First-principles data

| crystal | method | remark | electronic contribution to the reaction energy [eV] | Gibbs reaction energy at 200 °C, all gases at 1 bar each [eV] | Gibbs reaction energy at 300 °C, all gases at 1 bar each [eV] | Gibbs reaction energy at 400 °C, all gases at 1 bar each [eV] |
|---|---|---|---|---|---|---|
| reaction Mo((CH3)3CN)2Cl2(g) + 5 HCOOH(g) → Mo(s) + 2 CH3CN(g) + 9 HCHO(g) + 2 HCl(g) + H2O(g) | rev-vdW-DF2 | this method missed its lab check, putting depositions too far uphill | 12.67 | 5.59 | 4.34 | 3.11 |
| reaction Ru(EtCp)2(g) + 5 CH3CH2OH(g) → Ru(s) + 5 CH3CHO(g) + 7 C2H4(g) | r2SCAN+rVV10//rev-vdW-DF2 | this method missed its lab check, putting depositions too far uphill | 7.61 | 1.74 | 0.70 | -0.34 |